Ba4Au2CuAgAs4 (Imm2, No. 44) | rMS-RPBEl (remark: doubtful: it includes the strain energy of another functional's geometry) | energy of mixing from Ba2AuCuAs2 and Ba2AuAgAs2 in the P-6m2 structure: -2.050 meV/atom